DFT results

We ran PBEsol on HSE06 bands on electron carriers in rutile GeO2 (space group P42/mnm) and found that its phonon cutoff energy is 102 meV.
We ran r2SCAN+rVV10 on Na3ScBr6 (space group P-31c) and found that its average on-site harmonic force constant for sodium is 32 N/m, its average on-site harmonic force constant for scandium is 136 N/m and its average on-site harmonic force constant for bromine is 55 N/m.
We ran r²SCAN on Ta3Si (space group P42/n) and found that its rms displacement of Ta along c at 298 K is 0.057 Å, its rms vibrational amplitude of tantalum in a direction perpendicular to c at 298 K is 0.058 Å, its rms displacement of Si along c at 298 K is 0.061 Å and its rms vibrational amplitude of silicon in a direction perpendicular to c at 298 K is 0.062 Å.
We ran HSE06 + SOC on electron carriers in ZrSn2O6 (space group P-31m) and found that its Seebeck coefficient (1e+18 cm⁻³ doping, 300 K) is -373 uV/K, its Seebeck coefficient (1e+19 cm⁻³ doping, 300 K) is -186 uV/K, its Seebeck coefficient (1e+20 cm⁻³ doping, 300 K) is -56 uV/K and its Seebeck coefficient (1e+21 cm⁻³ doping, 300 K) is -68 uV/K.
We ran r²SCAN on clinohedrite (CaZnSiO4·H2O) and found that its E_f is -2.29 eV/atom.
When MgSe2 (space group Pnnm) is calculated with r²SCAN, the √⟨u²⟩ per Cartesian component for Mg at 0 K is 0.061 Å and the √⟨u²⟩ per Cartesian component for Se at 0 K is 0.044 Å.
We ran r²SCAN on BeZnSi2P4 (space group I-4) and found that its maximum longitudinal piezoelectric modulus e is 0.13 C m⁻², its largest longitudinal piezoelectric modulus d is 0.8 pC/N, its largest shear piezoelectric strain coefficient is 1.4 pC/N, its abs(d_h) is 0.0 pC/N, its largest longitudinal piezoelectric voltage constant is 8.2 mV m/N and its largest squared electromechanical coupling coefficient for thickness vibration is 0.1 %.
When valence-band holes in Zn3O(SO4)2 (space group Cmcm) is calculated with r2SCAN + SOC, the (S²σ/τ)_max at T = 300 K is 6.2 ×10¹⁰ W/(m K² s), the (S²σ/τ)_max at T = 600 K is 10 ×10¹⁰ W/(m K² s) and the (S²σ/τ)_max at T = 900 K is 12 ×10¹⁰ W/(m K² s).